Calculated properties

amorphous SiO₂ with 4.1 OH/nm², inhibitor layer of butylphosphonic acid (bound by BuPO3H2 + OH* → PC4H10O3* + H2O), 1.45 nm² surface unit cell by r²SCAN+rVV10 (remark: this method missed its lab check on layers' densities and losses; one patch of a glass that a learned potential made; the reference surface relaxed to a lower form; the slab has a lower form) -> saturation coverage θ_sat (filled until no sites remain or further molecules gain over 0.6 eV less than the first) 3.4 molecules per nm²
amorphous Si3N4 with 4.3 NH2 and 4.3 NH per nm², inhibitor layer of acetylacetone (enol) (bound by Hacac + NH2* → C5H7O2* + NH3), 1.16 nm² cell by r²SCAN+rVV10 (remark: this method missed its lab check on layers' densities and losses; one patch of a glass that a learned potential made; the slab has a lower form; this layer may not form) -> saturation coverage θ_sat (filled until no sites remain or further molecules gain over 0.5 eV less than the first) 3.4 molecules per nm²
amorphous TiO2 with 4.1 OH per nm², inhibitor layer of ethanol (bound by EtOH + OH* → C2H5O* + H2O), 1.46 nm² cell by HSE06-D3(BJ)//r²SCAN+rVV10 (remark: r2SCAN+rVV10 missed its lab check on layers' densities and losses; one patch of a glass that a learned potential made; sensitive to the site) -> saturation coverage θ_sat (filled until no sites remain or further molecules gain over 0.6 eV less than the first) 4.1 molecules per nm²
bare Mo(110), inhibitor layer of butanal (bound by butanal → C4H7O* + ½ H2), 1.54 nm² cell by RPBE//r²SCAN+rVV10 (remark: r2SCAN+rVV10 missed its lab check on layers' densities and losses) -> saturation coverage θ_sat (filled until no sites remain or further molecules gain over 1.9 eV less than the first) 5.2 molecules per nm²
amorphous HfO₂ with 6.7 OH/nm², inhibitor layer of methanesulfonic acid (bound by MeSO3H + OH* → CH3SO3* + H2O), 1.19 nm² surface unit cell by HSE06-D3(BJ)//r²SCAN+rVV10 (remark: r2SCAN+rVV10 missed its lab check on layers' densities and losses; one patch of a glass that a learned potential made) -> saturation coverage θ_sat (filled until no sites remain or further molecules gain over 1.2 eV less than the first) 4.2 molecules per nm²
bare ruthenium(0001), inhibitor layer of pentanenitrile (bound by BuCN → C5H8N* + ½ H2), 1.57 nm² surface unit cell by r²SCAN+rVV10 (remark: this method missed its lab check on layers' densities and losses) -> saturation coverage θ_sat (filled until no sites remain or further molecules gain over 1.4 eV less than the first) 2.5 molecules per nm²
clean (010) surface of orthorhombic NiSi (Pnma, b < a and b < c), inhibitor layer of (dimethylamino)trimethylsilane (bound by SiMe3(NMe2) → SiC5H14N* + ½ H2), 1.13 nm² surface unit cell by RPBE//r²SCAN+rVV10 (remark: r2SCAN+rVV10 missed its lab check on layers' densities and losses; another form might fill its gaps; the full layer is bonded otherwise than a lone molecule; the slab has a lower form) -> saturation coverage θ_sat (filled until no sites remain or further molecules gain over 0.5 eV less than the first) 0.9 molecules per nm²
amorphous Al₂O₃ with 7.2 OH/nm², inhibitor layer of tris(dimethylamino)(methyl)silane (bound by SiMe(NMe2)3 + H* → SiC5H15N2* + C2H7N), 1.11 nm² surface unit cell by r²SCAN+rVV10 (remark: this method missed its lab check on layers' densities and losses; one patch of a glass that a learned potential made; the full layer is bonded otherwise than a lone molecule; the slab has a lower form) -> saturation coverage θ_sat (filled until no sites remain or further molecules gain over 0.7 eV less than the first) 1.8 molecules per nm²
Cu₂O(100) with 5.6 bridging OH per 100 Å² (model for the native oxide on copper), inhibitor layer of butanal (bound by butanal → C4H8O*), 1.43 nm² surface unit cell by optB88-vdW//r²SCAN+rVV10 (remark: r2SCAN+rVV10 missed its lab check on layers' densities and losses; sensitive to the site; this layer may not form) -> saturation coverage θ_sat (filled until no sites remain or further molecules gain over 0.5 eV less than the first) 5.6 molecules per nm²
bare copper(111), inhibitor layer of 1,3-diisopropylimidazol-2-ylidene (bound by IiPr → IiPr*), 1.48 nm² surface unit cell by rev-vdW-DF2//r²SCAN+rVV10 (remark: r2SCAN+rVV10 missed its lab check on layers' densities and losses) -> saturation coverage θ_sat (filled until no sites remain or further molecules gain over 0.5 eV less than the first) 1.3 molecules per nm²
OH-terminated disordered RuO₂ layer on Ru(0001) at 3.8 OH/nm², modelling native ruthenium oxide, inhibitor layer of (dimethylamino)trimethylsilane (bound by SiMe3(NMe2) + H* → SiC3H9* + C2H7N), 1.57 nm² surface unit cell by optB88-vdW//r²SCAN+rVV10 (remark: r2SCAN+rVV10 missed its lab check on layers' densities and losses; its electronic state is in doubt; one patch of a glass that a learned potential made) -> saturation coverage θ_sat (filled until no sites remain or further molecules gain over 0.7 eV less than the first) 2.5 molecules per nm²
bare TiN(100) slab, inhibitor layer of trimethoxy(propyl)silane (bound by Si(nPr)(OMe)3 → SiC5H13O2* + CH3O*), 1.78 nm² surface unit cell by RPBE//r²SCAN+rVV10 (remark: r2SCAN+rVV10 missed its lab check on layers' densities and losses; its electronic state is in doubt) -> saturation coverage θ_sat (filled until no sites remain or further molecules gain over 0.5 eV less than the first) 1.1 molecules per nm²